Computed values

Mg₂GaPN₄ in Pmn2₁ by a calculation of effective masses (r²SCAN on HSE06's structure, without spin-orbit coupling) -> magnitude of the exchange splitting of the conduction band edge 0.00 eV, energy of the next band above the CBM at the same k-point, relative to the CBM 1.54 eV, minimum VB1–VB2 splitting over states near the VBM 0.41 eV, effective hole mass mh* along the direction of smallest mass 0.72 m_0, largest principal effective mass of holes 11.51 m_0, energy separation between the VBM and the opposite-spin valence band edge 0.00 eV
SrSCl in Cmce by r²SCAN+U ΔSCF, scaled to measurement -> estimated position of the lowest-energy 4f–5d absorption of trivalent cerium 2.87 eV
KBeAsO₄ in I4̄ by TASK -> calculated difference between the minimum direct gap and the fundamental gap with the TASK functional 0.00 eV
Cu₂InS₃(100) surface in Fdd2 by DFT-r2SCAN -> surface energy 0.5 J m⁻²
BaAl₂Te₂Se₂(011) surface in Cccm by the study of adsorption in HSE06+D4 (starting from r²SCAN+rVV10's structures) -> adsorption energy of oxygen from HSE06 with the D4 dispersion correction 0.64 eV, adsorption energy of sulfur from HSE06 with the D4 dispersion correction -0.33 eV, difference in adsorption energies ΔE_ads(O) − ΔE_ads(S) from D4-corrected HSE06 0.97 eV
half-Heusler NbCoSb by DFT-r2SCAN -> formation energy per atom -0.2 eV atom⁻¹
K₂CdGeS₄ in I4̄2m by r²SCAN+rVV10 -> volume per atom 24 Å³ per atom
2H-CuAlO₂ by r²SCAN+rVV10 -> G-modulus 89 GPa, Young modulus 231 GPa
HgAl2Se2 in R-3m by DFT-r2SCAN -> magnitude of the exchange splitting of the conduction band edge 0.00 eV, energy of the next band above the CBM at the same k-point, relative to the CBM 1.27 eV, minimum VB1–VB2 splitting over states near the VBM 1.18 eV, effective hole mass mh* along the direction of smallest mass 0.21 m_0, largest principal effective mass of holes 4.68 m_0, energy separation between the VBM and the opposite-spin valence band edge 0.00 eV
Ti₂CrRh(210) surface in P4/mmm by DFT-r2SCAN -> work function 3.7 eV
K₂Mn₃I₈ in R3̄m by r²SCAN+U+rVV10 (remark: the magnetic order is undecided) -> total magnetic moment per atom 1.2 Bohr magnetons per atom
MgScAlO₄ in R3m by r²SCAN+rVV10 -> G-modulus 81 GPa, Young modulus 211 GPa
ScMnPt₂(211) surface in P4/mmm by DFT-r2SCAN -> surface energy 1.7 J m⁻²
AgAs₂ in P2₁/c by DFT-r2SCAN -> total magnetic moment per atom 0.0 Bohr magnetons per atom
Lu₂MgNi₉ in R3m by r²SCAN, from the Fermi surface -> average plasma frequency ωp 3.10 eV
ZrPd6Bi in Fm-3m, (100) surface by DFT-r2SCAN -> surface energy 1.4 J m⁻²